DFT results

vdW-DF-C09 predicts that Sn substituting for Ga in Zr5Co2Ga (I4/mcm) (1 in 4) (remark: doubtful: it includes the strain energy of another functional's geometry) has an energy of substitution of -0.05 eV.
DFT (PBEsol) gives substitutional Ge on the C site in tetragonal YbNi2B2C (ytterbium nickel borocarbide) (I4/mmm) (sublattice concentration 1/5) an energy of substitution of 2.22 eV.
DFT (PBEsol) predicts that substitutional F on the B site in cubic YB6 (yttrium hexaboride) (Pm-3m) (sublattice concentration 1/24) (remark: doubtful) has an energy of substitution of -0.28 eV.
r2SCAN+SOC predicts that substitutional Nb on the vanadium site in tetragonal V2ZrB2 (I4/mmm) (sublattice concentration 1/10) has an energy of substitution of 0.68 eV.
DFT-LDA gives substitutional Se on the P site (site 3 of 10) in triclinic BaSi7P10 (P1) (sublattice concentration 1/20) (remark: doubtful: it includes the strain energy of another functional's geometry) an energy of substitution of 0.37 eV.
DFT (PBEsol) predicts that substitutional Al on the Ga site (site 3 of 4) in triclinic ordered GaP0.5As0.5 (P1) (biaxially strained by +2% in the (010) plane ({110} in cubic notation), substituted fraction 1/16) (remark: doubtful) has an energy of substitution of -0.28 eV.
r2SCAN+D3(BJ) predicts that Si substituting for Ga (site 1 of 7) in Ga7P2Sb5 (Cm) (1 in 21) has an energy of substitution of 1.20 eV.
r2SCAN+SOC predicts that In substituting for Ti in TiCoSi (P-62m) (1 in 9) (remark: doubtful: it includes the strain energy of another functional's geometry) has an energy of substitution of 3.05 eV.
DFT (PBEsol) predicts that substitutional Si on the C site in hexagonal CrTiC2 (P63/mmc) (sublattice concentration 1/16) has an energy of substitution of 2.64 eV.
PET-OMAD-S (machine-learned potential) gives substitutional Nb on the Sc site in tetragonal Sn6ScCa (P4/mmm) (sublattice concentration 1/4) an energy of substitution of 2.25 eV.
OFR2 gives substitutional Ta on the Nb site in cubic NbRb2Cl6 (Fm-3m) (sublattice concentration 1/4) (remark: doubtful: it includes the strain energy of another functional's geometry) an energy of substitution of -0.01 eV.
rVV10 gives substitutional Cl on the Se site (site 2 of 4) in hexagonal ordered TaW0.5Mo0.5Se4 (P-6m2) (sublattice concentration 1/32) an energy of substitution of 0.28 eV.
r2SCAN meta-GGA predicts that Ni substituting for Ge (6-fold site) in CaGe2O5 (Pbam) (1 in 8) has an energy of substitution of 2.89 eV.
r2SCAN meta-GGA gives substitutional P on the O site in tetragonal WNa3O4Cl (P4/nmm) (sublattice concentration 1/16) an energy of substitution of 5.82 eV.
optPBE-vdW predicts that substitutional Ca on the La site (15-fold site) in monoclinic SnZn5La2 (P21/m) (sublattice concentration 1/8) (remark: doubtful: it includes the strain energy of another functional's geometry) has an energy of substitution of 0.56 eV.
HSE06 hybrid DFT gives C substituting for Ge in GeSi5 (Amm2) (1 in 12) (remark: doubtful: it includes the strain energy of another functional's geometry) an energy of substitution of 1.55 eV.
OFR2 gives substitutional Si on the Sb site in cubic Y4Sb3 (I-43d) (sublattice concentration 1/12) (remark: doubtful: it includes the strain energy of another functional's geometry) an energy of substitution of 0.83 eV.
HSE06 hybrid DFT predicts that substitutional Ca on the Sr site (site 2 of 2) in monoclinic Al3ZnSr2 (Cm) (sublattice concentration 1/8) has an energy of substitution of -0.05 eV.
r2SCAN meta-GGA gives C substituting for Si in stishovite (SiO2) (P42/mnm) (1 in 16) an energy of substitution of 9.10 eV.
SOGGA gives substitutional Au on the Ag site (site 2 of 5) in tetragonal CuAg (P4mm) (sublattice concentration 1/20) an energy of substitution of -0.28 eV.
r2SCAN-L predicts that In substituting for Pd in TiPd2 (I4/mmm) (1 in 18) (remark: doubtful: it includes the strain energy of another functional's geometry) has an energy of substitution of -0.08 eV.
HSE06 hybrid DFT predicts that Hf substituting for Co in CoSn2 (I4/mcm) (1 in 8) has an energy of substitution of -0.24 eV.
r2SCAN+D4 gives substitutional Cl on the I site (5-fold site) in tetragonal LaCs3I6 (P42/m) (sublattice concentration 1/24) (remark: doubtful: it includes the strain energy of another functional's geometry) an energy of substitution of -0.78 eV.
r2SCAN meta-GGA gives substitutional W on the In site in NaCl-type indium monophosphide (sublattice concentration 1/16) an energy of substitution of 0.71 eV.